First-principles data

ordered Ge0.5Si0.5O2 (C222_1) | DFT (PBE) | lattice parameter a: 7.180 Å | unit-cell edge length b: 7.188 Å | unit-cell parameter c: 7.116 Å
AlCrLa2O6 (R-3), neutral vacant aluminum site (Va_Al), 40-atom supercell | DFT (PBE) | total magnetization of the cell: 9 μB | largest on-site spin moment: 2.071 μB
rock-salt SbSn (Fm-3m), bismuth atom occupying a tin lattice site (Bi_Sn), 1 out of 16 | r2SCAN meta-GGA | density of electronic states g(E) within roughly 0.4 eV on either side of the Fermi level: 0.431 states/eV per atom
rhombohedral AlF3 | r2SCAN0 | calculated maximum bandgap in the neighbourhood of the Fermi energy: 11.61 eV | calculated HOMO-LUMO gap: 11.61 eV [experimental value: band gap 11.0 eV (approximate value)]
N3TiVW (Amm2), (010) facet, 8.5 Å slab | DFT (PBE) | surface energy σ: 2.81 J/m²
MgZnCd2O4 (Amm2) | r2SCAN meta-GGA | volume per atom: 14.7 Å3/atom
ordered In0.5Al0.5N (P3m1), mercury atom occupying an aluminum lattice site (Hg_Al) (site 1 of 3), 1 out of 9 | revPBE (remark: doubtful: it includes the strain energy of another functional's geometry) | substitutional energy: 4.49 eV
Al2N4ScY (I-4m2) | DFT-LDA (remark: doubtful) | average electron effective mass: 0.35 mₑ